First-principles data

formula, case, theory, remark, result
"freestanding (001)-oriented Hf₀.₅Zr₀.₅O₂ thin film 6 cation layers thick, cut from the ferroelectric orthorhombic Pca2_1 phase", "polar axis c, Hf and Zr in alternate planes, with 1 × (O replaced by NH) on each face per 26 Å² cell, faces named by its polarization as cut", r²SCAN+rVV10, "not checked against measurements; the film left that phase as it relaxed, and what it became depends on the search", average bond length of 4-fold coordinated O at the negative polar surface 2.23 Å; average net Bader charge of O with 4 cation neighbors at the P− surface -1.37 e
"free-standing HfO₂ slab (parent phase: antipolar orthorhombic Pbca, orientation: (100), cation layers: 6)", "indexed on a 10.0 × 5.2 × 5.0 Å cell, with 2 NH3 taken up on each face per 26 Å² cell", r²SCAN+rVV10, not checked against measurements, average bond length d_avg of surface O coordinated to 4 metal atoms 2.18 Å; average Bader charge of 4-fold coordinated surface O -1.34 e; mean surface M–(μ_2-OH) distance 2.15 Å; mean QTAIM charge of surface OH with 2 nearest-neighbour cations -0.73 e
a free-standing (10-10) film of 6 cation layers cut from wurtzite (P63mc) ZnO, "2×1 cell, with 2 NH3 taken up on each face per 34 Å² cell", r²SCAN+rVV10, not checked against measurements, average bond length d_avg of surface O coordinated to 4 metal atoms 1.98 Å; average Bader charge of 4-fold coordinated surface O -1.27 e; mean surface M–(μ_3-OH) distance 2.05 Å; mean QTAIM charge of surface OH with 3 nearest-neighbour cations -0.66 e
"slab model of the monoclinic ZrO₂ (100) surface (P21/c, free-standing, 6 cation layers)", with 1 × (O replaced by 2 F) on each face per 28 Å² cell, r²SCAN+rVV10, not checked against measurements, average bond length d_avg of surface O coordinated to 4 metal atoms 2.22 Å; average Bader charge of 4-fold coordinated surface O -1.37 e